When K<sub>3</sub>SbTe<sub>3</sub> (#160) is calculated with GW (G0W0@r²SCAN), the calculated band gap is 1.97 eV.

We ran HSE06 on YMgLaAg (F-43m) and found that its calculated band gap is 0.00 eV.